Within r2SCAN+D3(BJ), orthorhombic ordered Ba₀.₂₅Sr₀.₇₅O₂ [Immm, orthorhombic] (remark: doubtful: it includes the strain energy of another functional's geometry) is found to have an energy relative to the composition-weighted average of BaO₂ and SrO₂ in their I4/mmm forms of 18.06 meV per atom.